Simulation summary

Task: estimate the r²SCAN result for BaZnP2O7 (space group P-1).
Answer: Pugh's ratio B/G 1.88, longitudinal elastic wave velocity (vl) 4.91 km s⁻¹, transverse sound velocity 2.74 km s⁻¹, Debye velocity 3.05 km s⁻¹, Debye characteristic temperature 385 K and κph,min 1.0 W/m·K

Task: estimate the r2SCAN+U result for Cs4UCl7 (space group C2/m).
Answer: first-neighbor distance r(U–Cl) 2.73 Å and first-neighbor distance r(Cs–Cl) 3.37 Å

Task: estimate the r²SCAN result for Ca2Pt4SnGe3 (space group P-4m2).
Answer: Ca 3d PDOS at EF (states/eV/Ca atom) 0.31, Pt 5d PDOS at EF (states/eV/Pt atom) 0.34, Sn 5s PDOS at EF (states/eV/Sn atom) 0.075, Sn 5p PDOS at EF (states/eV/Sn atom) 0.32, Ge 4s PDOS at EF (states/eV/Ge atom) 0.050 and Ge 4p PDOS at EF (states/eV/Ge atom) 0.42

Task: estimate the r2SCAN+rVV10 result for Cs2PdBr2F2 (space group Pmm2).
Answer: first-neighbor distance r(Pd–F) 2.03 Å, first-neighbor distance r(Pd–Br) 2.40 Å and first-neighbor distance r(Cs–F) 3.01 Å

Task: estimate the r2SCAN+rVV10 shifted to the HSE06 gap result for LiPuBr4 (space group P2/m).
Answer: direct absorption onset at α = 1 μm⁻¹ 3.66 eV, calculated onset–gap separation (E_onset − E_gap) 0.29 eV, direct absorption onset at α = 10 μm⁻¹ 5.28 eV, linear absorption coefficient (direct transitions, 589 nm) 0.00 per μm and ideal PCE at 0.5 μm absorber thickness (direct transitions only) 0.3 %

Task: estimate the r²SCAN result for Zr4InBiN2 (space group P-6m2).
Answer: incompressibility 135 GPa

Task: estimate the r²SCAN result for RuPd3Al4 (space group P4/mmm).
Answer: number of 4d electrons per ruthenium atom in filled states 7.7, Ru 4d-band center vs. EF (occupied states) -2.43 eV, number of 4d electrons per palladium atom in filled states 9.4, Pd 4d-band center vs. EF (occupied states) -4.06 eV, number of 3p electrons per aluminum atom in filled states 2.1 and Al 3p-band center vs. EF (occupied states) -4.24 eV

Task: estimate the r²SCAN result for ordered Zr0.5Ti0.5N (space group P4/mmm).
Answer: elastic constant C11 493 GPa, elastic constant C12 195 GPa, elastic constant C13 123 GPa, elastic constant C33 580 GPa, elastic constant C44 143 GPa and elastic constant C66 220 GPa